gaseous RuBr(CO)2⁺, singlet, cation of: bromodicarbonylruthenium; PBE0-D3(BJ)//ωB97X-D3(BJ); electronic energy of the triplet relative to the singlet 0.32 eV
gaseous TaCl2(OMe), name: dichloro(methoxo)tantalum; PBE0-D3(BJ)//ωB97X-D3(BJ); electronic energy of the triplet relative to the singlet 0.02 eV
gaseous MoO2(OMe)⁻, singlet, anion of: methoxodioxomolybdenum; r2SCAN-D4//ωB97X-D3(BJ); electronic energy of the triplet relative to the singlet 0.15 eV
gaseous Ru(CO)2(PF3), name: dicarbonyl(trifluorophosphine)ruthenium; B2GP-PLYP-D3(BJ)//ωB97X-D3(BJ); electronic energy of the triplet relative to the singlet 0.50 eV